First-principles data

compound	symmetry	case	functional	remark	result
ordered In$_{0.125}$Ga$_{0.75}$Al$_{0.125}$N	P$\bar{4}$m2	neutral Al antisite on the Ga site (site 1 of 2), calculated in a cell of 32 atoms	HSE06	-	calculated width of the largest electronic gap close to E$_{F}$ 2.834 eV; calculated energy gap between occupied and unoccupied states 2.834 eV
KHBrI	Pm	-	HSE06	-	cell parameter a 4.940 Å; b-axis lattice constant 4.742 Å; c-axis length 7.068 Å
Sr3NiPtO6	R-3c	neutral Sr vacancy, 44-atom cell	PBE0-1/3	doubtful: the k-mesh, or the interpolation on it, may be too coarse	calculated energy gap between occupied and unoccupied states 1.130 eV
Ti2TaBi	-	(110) film, about 12 Å thick	HSE12s	-	work function 4.22 eV
AlAg$_{3}$La	I4mm	-	PBEsol	-	elastic stiffness coefficient c$_{33}$ 104.9 GPa; elastic stiffness coefficient c$_{44}$ 27.98 GPa; VRH Poisson's ratio 0.425
ordered Sc$_{2}$In$_{0.5}$Ga$_{0.5}$	Amm2	-	r²SCAN+SOC	-	N(E) within ~0.4 eV of E$_{F}$ 1.114 states/eV per atom
VTiO$_{3}$	R$\bar{3}$	substitutional N on the O site, 1 of 24 replaced	r²SCAN+rVV10	doubtful: the moment doesn't fit the electron count, so bands are partly filled on this k-mesh	total spin moment per cell 0.556 Bohr magnetons; largest local magnetic moment (spin contribution) 1.984 Bohr magnetons
Cu$_{3}$AuPd	C2/c	(0 0 1) face, 4.3 Å thick layer	PBEsol	-	surface energy 1.48 J/m2
SnNi$_{2}$U$_{2}$	P4/mbm	(1 0 0) face, 6.7 Å thick layer	PBEsol	-	net spin moment 0.40 μB per atom
SnZn$_{2}$AuSr	I4mm	-	HSE06	-	N(E) within ~0.2 eV of E$_{F}$ 0.301 states/eV per atom
V$_{2}$ZnMg$_{2}$O$_{8}$	C2/m	-	PET-OMAD-S+D3(BJ) (machine-learned potential)	-	polycrystalline shear wave velocity 4.098 km s⁻¹; Debye temperature Θ$_{D}$ from the average sound velocity 615.8 K
Nb$_{2}$Si$_{3}$C$_{5}$	P3m1	-	PBEsol	-	N(E) within ~0.4 eV of E$_{F}$ 0.344 states/eV per atom
Rb2CrH5	P4/mmm	Co substituting for Cr, 1 in 4	vdW-DF2	not the ground state	calculated width of the largest electronic gap close to E$_{F}$ 0.515 eV; calculated energy gap between occupied and unoccupied states 0.515 eV
La$_{4}$PSe$_{2}$S	I4/mmm	-	r2SCAN	-	bulk modulus B 76 GPa
IrLa$_{6}$Te$_{2}$	P$\bar{6}$2m	-	HSE06	-	atomic volume 30.7 Å³ per atom
Bi$_{2}$AgS$_{3}$Cl	P2$_{1}$/m	(0 1 0) face, 4.0 Å thick layer	LAK	-	electron affinity 3.68 eV
BaWN3	P1	neutral N vacancy (site 4 of 6), 30-atom cell, from the pure elements	r²SCAN+rVV10	-	formation energy E$_{f}$ 2.82 eV
tetragonal silicon disulfide	I$\bar{4}$2d	substitutional Rh on the Si site, 1 of 8 replaced	r2SCAN	-	cell parameter a 5.578 Å; c-axis length 8.659 Å; mean distance between the dopant and its 4 nearest neighbours 2.237 Å; relative change in volume per atom 0.808 %
HfZrAg	P4/nmm	Au substituting for Ag, 1 in 8	r2SCAN	-	cell parameter a 3.150 Å; c-axis length 12.62 Å; mean distance between the dopant and its 12 nearest neighbours 3.010 Å; relative change in volume per atom -0.018 %
HgAgLiSiSe$_{4}$	Pc	-	TM	-	calculated E$_{g}$ 1.00 eV
MgAg2TeSe4	Imma	In substituting for Mg, 1 in 4	HSE06	-	substitutional energy 1.19 eV
PtCuCaGe$_{2}$	I$\bar{4}$m2	(1 0 0) face, 8.4 Å thick layer	HSE12+SOC	doubtful: it includes the strain energy of another functional's geometry	surface energy 0.99 J/m2
NaCl-type gallium(II) telluride	-	substitutional Ni on the Ga site, 1 of 16 replaced	HSE06	-	N(E) within ~0.4 eV of E$_{F}$ 0.348 states/eV per atom
CoRu$_{2}$Mo	P$\bar{6}$m2	(11$\bar{2}$0) face, 8.1 Å thick layer	PET-OMat-S (machine-learned potential)	-	surface energy 2.56 J/m2